a-InGaZnO4 (cooling rate 3 K/ps), O atom (bonded to 1 In and 2 Ga; 2.88 Å from the defect) at an O vacancy holding one H (charge -1; as H on metal; the missing O was bonded to 2 In and 1 Ga; nearest metals Ga at 1.7 Å, In at 1.8 Å, In at 2.2 Å, Ga at 3.3 Å and Zn at 3.5 Å)
functional: DFT-r2SCAN
remark: not checked against measurements; a learned potential made the glass; it may ionize in a larger cell; metals trap two of the electrons, and in HSE06 such forms are almost never as stable as charge +1; without the cell's charged background, about 0.2 eV higher per unit of positive charge; with the core hole its sign may differ
initial-state O 1s binding-energy shift (relative to its element's mean in the defect-free film): -0.62 eV
initial-state O 1s binding-energy shift (relative to the same atom without the defect): -0.18 eV